DFT results

According to r²SCAN+rVV10, a Cl atom (bonded to Zr; accepting an H bond from O; one of 4 alike) of intact adsorbed ZrCl4 on (111) facet of MgO, hydroxylated to 13.1 bridging OH per nm² (areal coverage of 1.09 per square nanometer) has a bond length Cl-Zr of 2.53 Å, a hydrogen-bond length from H to its acceptor (accepted from O) of 2.06 Å and a height above the adsorbate-free surface's top heavy atom of 2.9 Å.